ordered In0.25Ga0.75Sb0.25As0.75 in Pm
functional: SevenNet-0 (machine-learned potential)
cell volume per atom: 26.6 Å³ per atom

MgYPt2 in Fm-3m
functional: r²SCAN
cell volume per atom: 18.7 Å³ per atom